DFT results

## the reaction CH3NH2* → CH3NH* + H* on Al/Ni-terminated NiAl(110)
harmonic transition-state theory on rev-vdW-DF2 results
remark: this method missed its lab check on barriers
log10 of the forward rate constant in s⁻¹ (200 °C): 3.5
log10 of the forward rate constant in s⁻¹ (300 °C): 5.2
log10 of the forward rate constant in s⁻¹ (400 °C): 6.4
log10 of the backward rate constant in s⁻¹ (300 °C, per site at unit coverages): 6.4
log10 of the reaction probability per collision from the gas (300 °C): -2.5